{"compound": "Sc5Ti4N7", "space_group": "P-3m1", "method": "r²SCAN", "largest site-resolved magnetic moment [μ_B]": 0.51, "μ_0M_s [T]": 0.00, "magnitude of the spin polarization at the Fermi level [%]": 0.00, "energetic preference for ferromagnetism over the lowest-lying alternative ordering [meV per magnetic atom]": -24}
{"compound": "Sc2Ti2C3", "space_group": "C2/m, #12", "method": "r²SCAN", "remark": "the magnetic order is undecided", "largest site-resolved magnetic moment [μ_B]": 0.03, "μ_0M_s [T]": 0.04, "magnitude of the spin polarization at the Fermi level [%]": 52}
{"compound": "NbSi2N4", "space_group": "P63/mmc, #194", "method": "r²SCAN", "largest site-resolved magnetic moment [μ_B]": 0.37, "μ_0M_s [T]": 0.00, "energetic preference for ferromagnetism over the lowest-lying alternative ordering [meV per magnetic atom]": -4.4}
{"compound": "Lu3V7SbSiO24", "space_group": "P1, #1", "method": "HSE06", "largest site-resolved magnetic moment [μ_B]": 0.74, "μ_0M_s [T]": 0.00, "energetic preference for ferromagnetism over the lowest-lying alternative ordering [meV per magnetic atom]": -1.1}
{"compound": "MnIrP", "space_group": "Pnma", "method": "r²SCAN", "largest site-resolved magnetic moment [μ_B]": 3.66, "μ_0M_s [T]": 1.01, "magnitude of the spin polarization at the Fermi level [%]": 2, "energetic preference for ferromagnetism over the lowest-lying alternative ordering [meV per magnetic atom]": 51}
{"compound": "Pb7GdTh8SeCl47", "space_group": "P1", "method": "r2SCAN+rVV10", "remark": "the magnetic order is undecided", "largest site-resolved magnetic moment [μ_B]": 6.96, "μ_0M_s [T]": 0.05, "energetic preference for ferromagnetism over the lowest-lying alternative ordering [meV per magnetic atom]": 0.0}
{"compound": "LaCo2", "space_group": "P6/mmm", "method": "r²SCAN", "largest site-resolved magnetic moment [μ_B]": 1.71, "μ_0M_s [T]": 0.00, "magnitude of the spin polarization at the Fermi level [%]": 0.00, "energetic preference for ferromagnetism over the lowest-lying alternative ordering [meV per magnetic atom]": -58}
{"compound": "Ti2Fe2Ru2AlSiH", "space_group": "Pmmm", "method": "r²SCAN", "remark": "the magnetic order is undecided", "largest site-resolved magnetic moment [μ_B]": 0.43, "μ_0M_s [T]": 0.00, "magnitude of the spin polarization at the Fermi level [%]": 0.00, "energetic preference for ferromagnetism over the lowest-lying alternative ordering [meV per magnetic atom]": -1}